Compound & Case & Theory & Remark & co-adsorption energy of the two reactant molecules (negative if bound) [eV] & Reaction energy from separated reactants to separated products [eV] & Reaction energy from separated reactants to separated products at the most favorable site found [eV] & Reaction energy ΔE$_r$ (free reactants to adsorbed products, desorption excluded) [eV] & E$_{des}$ of the gaseous product [eV] \\
\hline
bare (0001) surface of α-quartz SiO$_2$, capped by siloxane (Si–O–Si) bridges & etch step (*O)3SiF + HF(g) + NH3(g) → (*O)2SiF2 + *OH + NH3(g) (HF breaking the Si-O back bond, with NH3 as the proton's relay; once the site has reacted with 1 HF), A$_{cell}$ = 1.44 nm² & HSE06-D3(BJ)//r2SCAN+rVV10 & not checked against measurements & -0.96 & -0.17 & -0.30 & -0.72 & 0.56 \\